Computed values

According to DFT-r2SCAN, Nb2CuAl3 (space group R-3m, #166) has a ΔHf of -0.49 eV atom⁻¹.
According to DFT-r2SCAN, CaLa8Ir4 (space group C2/m) has a ΔHf of -0.62 eV atom⁻¹.
According to r²SCAN+rVV10, C5H5Cs (space group Pnma, #62) has a ΔHf of -0.14 eV atom⁻¹.
According to r²SCAN+U, monoclinic Li3VF6 has a ΔHf of -3.21 eV atom⁻¹.
According to DFT-r2SCAN, Cu2Ga (space group Pnma, #62) has a ΔHf of -0.09 eV atom⁻¹.
At the DFT-r2SCAN level, Ag14AuSn (space group Amm2, #38) shows a ΔHf of 0.00 eV atom⁻¹.
According to DFT-r2SCAN, BaSrCa2Cu (space group P4/mmm, #123) has a ΔHf of 0.01 eV atom⁻¹.
According to DFT-r2SCAN, ZnPu2F8 (space group C2/m, #12) has a ΔHf of -3.67 eV atom⁻¹.
At the DFT-r2SCAN level, Y2WIr3 (space group P63/mmc) shows a ΔHf of -0.75 eV atom⁻¹.
According to DFT-r2SCAN, Cu4ZnAl (space group C2/m, #12) has a ΔHf of -0.14 eV atom⁻¹.
According to DFT-r2SCAN, RbNbF5 (space group C2/c) has a ΔHf of -3.25 eV atom⁻¹.
At the DFT-r2SCAN level, Hf4MnZn3 (space group P4/mmm, #123) shows a ΔHf of -0.21 eV atom⁻¹.
According to DFT-r2SCAN, Sc4SnBiO (space group Cmcm, #63) has a ΔHf of -1.39 eV atom⁻¹.
At the r²SCAN+U level, CsNiAsO4 (space group R-3, #148) shows a ΔHf of -1.66 eV atom⁻¹.
At the DFT-r2SCAN level, WCrFeAl (space group F-43m) shows a ΔHf of 0.05 eV atom⁻¹.
At the DFT-r2SCAN level, SrCuP2 (space group Cmcm, #63) shows a ΔHf of -0.70 eV atom⁻¹.